With HSE06 (partly with r2SCAN force constants) + T-matrix and Boltzmann transport, we obtain for a Hf dopant on a Si site in zinc-blende silicon carbide (neutral, 1e20 defects/cm³) (remark: the same calculation in r2SCAN missed its lab check; from a small supercell, whose images affect the defect strongly) an average rate of phonon scattering by defects at 2 THz of 4.5 ns⁻¹, an average rate of phonon scattering by defects at 3 THz of 140 ns⁻¹, an average rate of phonon scattering by defects at 4 THz of 600 ns⁻¹, an average rate of phonon scattering by defects at 6 THz of 89 ns⁻¹, an average rate of phonon scattering by defects at 8 THz of 87 ns⁻¹ and an average rate of phonon scattering by defects at 12 THz of 68 ns⁻¹.
Calculations on Zr on Si's site in beta-Si3N4 (P63/m) (neutral, 1e20 defects/cm³) with PBEsol (partly with r2SCAN force constants) + T-matrix and Boltzmann transport (remark: the same calculation in r2SCAN missed its lab check; this method makes the pure crystal's conductivity far too high) yield an average rate of phonon scattering by defects at 2 THz of 4.9 ns⁻¹, an average rate of phonon scattering by defects at 3 THz of 99 ns⁻¹, an average rate of phonon scattering by defects at 4 THz of 370 ns⁻¹, an average rate of phonon scattering by defects at 6 THz of 150 ns⁻¹, an average rate of phonon scattering by defects at 8 THz of 150 ns⁻¹ and an average rate of phonon scattering by defects at 12 THz of 110 ns⁻¹.
With r2SCAN + T-matrix and Boltzmann transport, we obtain for a P dopant on an O site in c-indium(III) oxide (charge +5, P relaxed off the site, like an interstitial beside a vacancy, no free-carrier scattering, 1e20 defects/cm³) (remark: this method missed its lab check on dopants that give free carriers; the defect's scattering is probably a little low; rough, as an atom is too loosely held to be harmonic) an average rate of phonon scattering by defects at 0.5 THz of 8.6 ns⁻¹, an average rate of phonon scattering by defects at 1 THz of 140 ns⁻¹, an average rate of phonon scattering by defects at 1.5 THz of 180 ns⁻¹, an average rate of phonon scattering by defects at 2 THz of 140 ns⁻¹, an average rate of phonon scattering by defects at 3 THz of 200 ns⁻¹ and an average rate of phonon scattering by defects at 4 THz of 170 ns⁻¹.
With HSE06 (partly with r2SCAN force constants) + T-matrix and Boltzmann transport, we obtain for Sb on Al's site in alpha-Al2O3 (R-3c) (charge +2, no free-carrier scattering, 1e20 defects/cm³) (remark: the same calculation in r2SCAN missed its lab check on dopants that give free carriers; the defect's scattering is probably a little low) an average rate of phonon scattering by defects at 2 THz of 1.3 ns⁻¹, an average rate of phonon scattering by defects at 3 THz of 10 ns⁻¹, an average rate of phonon scattering by defects at 4 THz of 66 ns⁻¹, an average rate of phonon scattering by defects at 6 THz of 210 ns⁻¹, an average rate of phonon scattering by defects at 8 THz of 130 ns⁻¹ and an average rate of phonon scattering by defects at 12 THz of 160 ns⁻¹.